Q: What does MACE-MPA-0 (machine-learned potential) give for zinc selenide (-2% [111] uniaxial strain)?
A: The E$_{strain}$ is 2.766 meV per atom and the stress along the uniaxial loading direction (positive for tension) is -1.854 GPa.

Task: estimate the PBE+D3(BJ) result for ordered GaTe$_{0.5}$Se$_{0.5}$ (space group #160) (-0.5% equibiaxial strain in (0001)).
Answer: E$_{strain}$ 0.470 meV per atom and mean in-plane stress σ$_∥$ (positive = tensile) -0.470 GPa

Q: What does PET-OMat-S (machine-learned potential) give for L11 PdPt (space group #166) (-2% equibiaxial strain in (0001))?
A: The E$_{strain}$ is 13.35 meV per atom and the mean in-plane stress σ$_∥$ (positive = tensile) is -7.325 GPa.

Task: estimate the Stillinger-Weber (force field) result for ordered Cd$_{0.75}$Hg$_{0.25}$Te (space group #8) (+2% equibiaxial strain in (100)).
Answer: E$_{strain}$ 6.400 meV per atom and mean in-plane stress σ$_∥$ (positive = tensile) 1.485 GPa

Q: What does PET-OMAD-S (machine-learned potential) give for ordered AlP$_{0.2}$As$_{0.8}$ (space group #160) (ε$_{biax}$ = +3% in the (0001) plane, all other strains zero)?
A: The E$_{strain}$ is 20.49 meV per atom and the mean in-plane stress σ$_∥$ (positive = tensile) is 4.587 GPa.

Q: What does PET-OMat-S (machine-learned potential) give for 3C-SiC (space group F-43m) (+4.5% biaxial strain in the (001) plane, other dimensions held)?
A: The E$_{strain}$ is 59.82 meV per atom and the mean in-plane stress σ$_∥$ (positive = tensile) is 18.54 GPa.

Q: What does bond-order (force field) give for ordered Cd$_{0.5}$Zn$_{0.5}$Te (space group #160) (-1.5% equibiaxial strain in (0001))?
A: The E$_{strain}$ is 2.745 meV per atom and the mean in-plane stress σ$_∥$ (positive = tensile) is -1.031 GPa.

Q: What does PBE+D3 give for ordered In$_{0.25}$Ga$_{0.5}$Al$_{0.25}$Sb (space group #160) (ε$_{biax}$ = +2% in the (11$\bar{2}$0) plane, all other strains zero)?
A: The E$_{strain}$ is 8.675 meV per atom and the mean in-plane stress σ$_∥$ (positive = tensile) is 2.093 GPa.

Task: estimate the PET-OMat-S+D3(BJ) (machine-learned potential) result for ordered In$_{0.75}$Ga$_{0.25}$Se$_{0.5}$S$_{0.5}$ (space group #156) (+3% equibiaxial strain in (0001)).
Answer: E$_{strain}$ 12.20 meV per atom and mean in-plane stress σ$_∥$ (positive = tensile) 2.385 GPa

Task: estimate the r²SCAN result for InGaAs2 (space group P3m1) (+0.8% biaxial strain in the (0001) plane).
Answer: E$_{strain}$ 1.414 meV per atom and mean in-plane stress σ$_∥$ (positive = tensile) 1.087 GPa

Task: estimate the PET-OMAD-S (machine-learned potential) result for a 2D sheet of GeGaSbTe$_4$ (under an in-plane biaxial strain of +1.2%).
Answer: E$_{strain}$ 1.622 meV per atom and mean normal membrane stress (tension positive) 1.016 N/m

Q: What does PBE give for La$_2$ZnP$_2$Te (space group #187) (-0.75% equibiaxial strain in (0001))?
A: The E$_{strain}$ is 0.895 meV per atom and the mean in-plane stress σ$_∥$ (positive = tensile) is -0.529 GPa.

Task: estimate the LAK result for ordered Mg$_{0.5}$Zn$_{0.5}$Te (space group #156) (+1.5% equibiaxial strain in (11$\bar{2}$0)).
Answer: E$_{strain}$ 3.854 meV per atom and mean in-plane stress σ$_∥$ (positive = tensile) 1.141 GPa

Task: estimate the PBEsol result for zinc-blende ZnS (space group F-43m) (+1% biaxial strain in the (111) plane).
Answer: E$_{strain}$ 1.811 meV per atom and mean in-plane stress σ$_∥$ (positive = tensile) 1.604 GPa

Task: estimate the MACE-MPA-0 (machine-learned potential) result for ordered InP$_{0.25}$Sb$_{0.75}$ (space group #25) (uniaxially strained by +3.6% along [001], zero transverse strain).
Answer: E$_{strain}$ 7.542 meV per atom and stress along the uniaxial loading direction (positive for tension) 1.983 GPa

Q: What does LDA give for WRuO$_5$ (space group #38) (-0.75% equibiaxial strain in (100)) (remark: doubtful: it includes the strain energy of another functional's geometry)?
A: The E$_{strain}$ is -0.851 meV per atom.

Task: estimate the CHGNet 0.3.0 (machine-learned potential) result for ordered Mg$_{0.2}$Zn$_{0.8}$S (space group #160) (-1.2% [11$\bar{2}$0] uniaxial strain).
Answer: E$_{strain}$ 0.600 meV per atom and stress along the uniaxial loading direction (positive for tension) -0.750 GPa

Task: estimate the r2SCAN+rVV10 result for ordered ThNBr$_{0.5}$Cl$_{0.5}$ (space group #11) (+1.5% equibiaxial strain in (001)).
Answer: E$_{strain}$ 3.952 meV per atom and mean in-plane stress σ$_∥$ (positive = tensile) 2.047 GPa

Task: estimate the SevenNet-l3i5 (machine-learned potential) result for ordered LiGa$_{0.5}$Al$_{0.5}$O$_2$ (space group #12) (+2% equibiaxial strain in (001)).
Answer: E$_{strain}$ 4.961 meV per atom and mean in-plane stress σ$_∥$ (positive = tensile) 4.356 GPa

Q: What does r²SCAN give for ordered GaAs$_{0.6}$Sb$_{0.4}$ (space group #160) (+3.6% equibiaxial strain in (11$\bar{2}$0))?
A: The E$_{strain}$ is 26.22 meV per atom and the mean in-plane stress σ$_∥$ (positive = tensile) is 4.374 GPa.

Q: What does EAM (force field) give for hcp magnesium (-0.8% equibiaxial strain in (11$\bar{2}$0))?
A: The E$_{strain}$ is 0.633 meV per atom and the mean in-plane stress σ$_∥$ (positive = tensile) is -0.550 GPa.

Q: What does PET-OMat-S (machine-learned potential) give for In5GaN6 (space group P3m1) (+3% biaxial strain in the (0001) plane, other dimensions held)?
A: The E$_{strain}$ is 23.73 meV per atom and the mean in-plane stress σ$_∥$ (positive = tensile) is 7.645 GPa.

Task: estimate the PBE result for ZrSiC$_2$ (space group #156) (ε$_{biax}$ = +2% in the (0001) plane, all other strains zero).
Answer: E$_{strain}$ 11.28 meV per atom and mean in-plane stress σ$_∥$ (positive = tensile) 6.595 GPa

Task: estimate the PBEsol result for CuPt-ordered InAs$_{0.5}$Sb$_{0.5}$ (-1% equibiaxial strain in (10$\bar{1}$0)).
Answer: E$_{strain}$ 1.718 meV per atom and mean in-plane stress σ$_∥$ (positive = tensile) -0.884 GPa

Task: estimate the MACE-MPA-0 (machine-learned potential) result for SnMn$_3$ (space group #194) (ε$_{biax}$ = +1% in the (0001) plane, all other strains zero).
Answer: E$_{strain}$ 1.666 meV per atom and mean in-plane stress σ$_∥$ (positive = tensile) 1.687 GPa

Task: estimate the rev-vdW-DF2 result for ScGe2SbTe5 (space group P3m1) (+0.5% uniaxial strain along [1-100]).
Answer: E$_{strain}$ 0.125 meV per atom and stress along the uniaxial loading direction (positive for tension) 0.298 GPa

Q: What does PBEsol give for Co$_4$MoNb (space group #216) (uniaxially strained by +3% along [111], zero transverse strain) (remark: doubtful)?
A: The E$_{strain}$ is 13.17 meV per atom.

Task: estimate the PBEsol result for FeTeS (space group #31) (applied [001]–[100] shear of +4.5%).
Answer: E$_{strain}$ 7.476 meV per atom and shear stress 3.207 GPa

Q: What does RPBE give for ordered K$_{0.5}$Na$_{0.5}$I (space group #166) (-3% equibiaxial strain in (0001))?
A: The E$_{strain}$ is 4.884 meV per atom and the mean in-plane stress σ$_∥$ (positive = tensile) is -0.600 GPa.

Q: What does PET-OMat-S (machine-learned potential) give for nickel selenide (space group #131) (-3% [001] uniaxial strain)?
A: The E$_{strain}$ is 5.517 meV per atom and the stress along the uniaxial loading direction (positive for tension) is -3.061 GPa.

Task: estimate the r²SCAN result for HgZnTe2 (space group R3m) (+3% shear strain between [1-100] and [0001]).
Answer: E$_{strain}$ 1.453 meV per atom and shear stress 0.485 GPa

Q: What does CHGNet 0.3.0 (machine-learned potential) give for Hf3Al3C5 (space group P63/mmc) (+1% biaxial strain in the (0001) plane)?
A: The E$_{strain}$ is 2.528 meV per atom and the mean in-plane stress σ$_∥$ (positive = tensile) is 3.425 GPa.